DFT results

Within HSE06 on r2SCAN geometries, 4H-SiC (P63mc) doped with titanium to 3.0×10²¹ cm⁻³ (6.25% of the carbon sites) (ordered neutral k-site dopants, 4 Si neighbors, undoped-host lattice (r2SCAN), site sym. m, w/o SOC) (remark: not checked against measurements; the structure may be peculiar to so small a cell) is found to have a calculated mean energy of the third-lowest impurity band in the gap (above the valence band edge) of 2.39 eV, a calculated bottom of the third-lowest impurity band in the gap (above the valence band edge) of 1.95 eV, a calculated top of the third-lowest impurity band in the gap (above the valence band edge) of 2.62 eV, a filling of the third-lowest impurity band in the gap of 100 %, a share on Ti of the third-lowest impurity band in the gap of 53 % and a share on Ti's neighbors of the third-lowest impurity band in the gap of 21 %.